First-principles data

WTi2VC4 in R-3m, neutral carbon vacancy (next to 3 Ti and 3 V), supercell size: 32 atoms by GGA-PBEsol -> D(E) averaged from about 0.4 eV below to about 0.4 eV above E_F 0.383 states/eV per atom
La2Ir4RhGe3 in C222 by r²SCAN -> D(E) averaged from about 0.4 eV below to about 0.4 eV above E_F 0.542 states/eV per atom
Nb3Mo5 in Im-3m, tin substitutional on niobium, 1 in every 12 substituted by GGA-PBEsol -> D(E) averaged from about 0.4 eV below to about 0.4 eV above E_F 0.660 states/eV per atom
ordered SnGe0.5Si1.5C in Pm by r²SCAN -> D(E) averaged from about 0.4 eV below to about 0.4 eV above E_F 0.175 states/eV per atom
C15 ZrCo2, neutral zirconium vacancy, supercell size: 24 atoms by v2-sregTM -> D(E) averaged from about 0.4 eV below to about 0.4 eV above E_F 1.353 states/eV per atom
IrNiSi in F-43m by HSE -> D(E) averaged from about 0.4 eV below to about 0.4 eV above E_F 0.306 states/eV per atom
ordered Ba0.5Ca0.5 in R-3m, strontium substitutional on calcium, 1 in every 16 substituted by rev-vdW-DF2 -> D(E) averaged from about 0.4 eV below to about 0.4 eV above E_F 1.357 states/eV per atom
Sr4SbTe3 in Pm-3m, Bi substituting for Sb, 1 in 4 by r²SCAN -> D(E) averaged from about 0.4 eV below to about 0.4 eV above E_F 0.528 states/eV per atom
NiAs-type AlAs in P63/mmc by GGA-PBEsol (remark: doubtful) -> D(E) averaged from about 0.4 eV below to about 0.4 eV above E_F 0.274 states/eV per atom
TiAg2Al9 in P4/mmm, neutral silver vacancy, supercell size: 48 atoms by OFR2 -> D(E) averaged from about 0.4 eV below to about 0.4 eV above E_F 0.409 states/eV per atom
La4Au3Cu in Pmm2 by GGA-PBEsol -> D(E) averaged from about 0.4 eV below to about 0.4 eV above E_F 0.885 states/eV per atom
TiNi2Al in P63/mmc by LDA -> D(E) averaged from about 0.4 eV below to about 0.4 eV above E_F 0.698 states/eV per atom
Sr3Ag2 in R-3, barium substitutional on strontium (14-fold site), 5.56% Ba substitution by optB88-vdW -> D(E) averaged from about 0.4 eV below to about 0.4 eV above E_F 0.734 states/eV per atom
In6GaSn2 in C2/m, neutral antisite gallium on the tin sublattice, supercell size: 27 atoms by r²SCAN+D3(BJ)-ATM -> D(E) averaged from about 0.4 eV below to about 0.4 eV above E_F 0.437 states/eV per atom
FeCo14Ge in P4/mmm by OFR2 -> D(E) averaged from about 0.4 eV below to about 0.4 eV above E_F 1.053 states/eV per atom, spin polarization ratio near the Fermi energy -62.79 %, largest atomic spin magnetic moment 2.562 μ_B
MoFe2Pt3 in P4/mmm by GGA-PBEsol -> D(E) averaged from about 0.4 eV below to about 0.4 eV above E_F 0.776 states/eV per atom, spin polarization ratio near the Fermi energy -21.39 %, largest atomic spin magnetic moment 2.880 μ_B
EuRh3B in R-3m, strontium substitutional on europium, 1 in every 7 substituted by GGA-PBEsol -> D(E) averaged from about 0.4 eV below to about 0.4 eV above E_F 1.857 states/eV per atom, spin polarization ratio near the Fermi energy 66.09 %, total spin moment m_s of the cell 36 μ_B, largest atomic spin magnetic moment 6.401 μ_B
Hf2PdGe2 in P4/mbm, Al substituting for Ge, 1 in 12 by HSE -> D(E) averaged from about 0.4 eV below to about 0.4 eV above E_F 0.285 states/eV per atom
Ti5SbP2 in I4/mcm by LAK -> D(E) averaged from about 0.4 eV below to about 0.4 eV above E_F 0.586 states/eV per atom
ordered Ba0.5Sr0.5Al2 in F-43m, calcium substitutional on strontium, 1 in every 4 substituted by HISS+SOC -> D(E) averaged from about 0.4 eV below to about 0.4 eV above E_F 0.417 states/eV per atom
Nb2GaC MAX phase in P63/mmc, Li substituting for Ga, 1 in 8 by rMS-RPBEl -> D(E) averaged from about 0.4 eV below to about 0.4 eV above E_F 0.403 states/eV per atom
Ba8AuAg3 in R-3m, neutral barium vacancy (next to 2 Ag and 1 Au), supercell size: 24 atoms by AM05 -> D(E) averaged from about 0.4 eV below to about 0.4 eV above E_F 0.693 states/eV per atom
Ti5Si in R32, neutral interstitial nitrogen, supercell size: 24 atoms by HSE -> D(E) averaged from about 0.4 eV below to about 0.4 eV above E_F 0.553 states/eV per atom
Y6Si2AsTe3 in P-1 by HSE12s -> D(E) averaged from about 0.4 eV below to about 0.4 eV above E_F 0.197 states/eV per atom
YTi2Rh2 in I4/mmm by optB88-vdW -> D(E) averaged from about 0.4 eV below to about 0.4 eV above E_F 0.908 states/eV per atom
AlB2-type HfB2 in P6/mmm, Nb substituting for Hf, 1 in 8 by GGA-PBEsol -> D(E) averaged from about 0.4 eV below to about 0.4 eV above E_F 0.140 states/eV per atom
MgScAu4Al2 in R-3m, neutral gold vacancy (next to 4 Al, 6 Au, 1 Mg and 3 Sc), supercell size: 32 atoms by GGA-PBEsol -> D(E) averaged from about 0.4 eV below to about 0.4 eV above E_F 0.376 states/eV per atom
GeSiC in Cm by HSE -> D(E) averaged from about 0.4 eV below to about 0.4 eV above E_F 0.062 states/eV per atom
YCuAl2 in C2/m, neutral copper vacancy (site 2 of 2), supercell size: 36 atoms by AM05 -> D(E) averaged from about 0.4 eV below to about 0.4 eV above E_F 0.557 states/eV per atom
SrPtGa in P-6m2, neutral gallium vacancy, supercell size: 24 atoms by r²SCAN -> D(E) averaged from about 0.4 eV below to about 0.4 eV above E_F 0.563 states/eV per atom
ZrTa3V8 in P3m1, neutral V vacancy (site 1 of 4), 36-atom cell by r²SCAN -> D(E) averaged from about 0.4 eV below to about 0.4 eV above E_F 1.193 states/eV per atom
TiAl3-type Pd3In by GGA-PBEsol (remark: doubtful: the average over energy may be far from the value at the Fermi level itself, and can even change the other way) -> D(E) averaged from about 0.4 eV below to about 0.4 eV above E_F 0.587 states/eV per atom